Simulation summary

- La4SnSe3 (I4/mmm): r2SCAN+rVV10 minimum La–Se interatomic distance 3.06 Å, minimum La–Sn interatomic distance 3.11 Å
- ordered Sc₂ZnGa₀.₅Al₀.₅ (R3̄m, #166): r²SCAN minimum Sc–Zn interatomic distance 2.84 Å, minimum Sc–Ga interatomic distance 2.85 Å, minimum Sc–Al interatomic distance 2.91 Å